First-principles data

When the Pt₂Nb₃Ta₃(10-10) surface (space group R32) (10.5 Å film) is calculated with vdW-DF3-opt2 (remark: doubtful: it includes the strain energy of another functional's geometry), the surface energy γ is 2.75 J/m². When the Pb₂SeTe(1 0 0) surface (space group Pmn2₁) (11.1 Å film) is calculated with HSE06, the surface energy γ is 0.31 J/m². We ran PBEsol+U on the NiY₆Br₁₀(0 1 0) surface (space group P-1) (8.1 Å film) (remark: doubtful: it includes the strain energy of another functional's geometry) and found that its surface energy γ is 0.10 J/m². When the NiRhP(1 0 0) surface (space group P4/nmm) (3.5 Å film) is calculated with r²SCAN+rVV10, the surface energy γ is 2.05 J/m². We ran TM on the GaIr₂Ca₂(1 0 0) surface (space group Immm) (6.0 Å film) (remark: doubtful: it includes the strain energy of another functional's geometry) and found that its surface energy γ is 1.50 J/m². When the (11-20) surface of Ca2Mg6Y (space group P6/mmm) (13.6 Å film) is calculated with HSE06 (remark: doubtful: it includes the strain energy of another functional's geometry), the surface energy γ is 0.85 J/m². We ran N12 on the Pt₃CaSi(1 0 0) surface (space group I4mm) (4.0 Å film) (remark: doubtful: it includes the strain energy of another functional's geometry) and found that its surface energy γ is 1.33 J/m². When the (001) surface of RbMnO4 (space group Pnma) (7.6 Å film) is calculated with PBEsol, the surface energy γ is 0.10 J/m². We ran optB88-vdW on the SnCuCa(10-10) surface (space group P-62m) (6.4 Å film) (remark: doubtful: it includes the strain energy of another functional's geometry) and found that its surface energy γ is 1.14 J/m². When the Ti₂Zr₂Hf₃N₇(1 0 0) surface (space group C2/m) (9.8 Å film) is calculated with MACE-MPA-0 (machine-learned potential), the surface energy γ is 1.84 J/m². We ran PBEsol on the Al₃Ag(1 0 0) surface (space group P4/nmm) (10.1 Å film) and found that its surface energy γ is 1.09 J/m². When the Ru₅VTa₂(1 0 0) surface (space group Pbam) (13.3 Å film) is calculated with r²SCAN+SOC (remark: doubtful: it includes the strain energy of another functional's geometry), the surface energy γ is 3.12 J/m².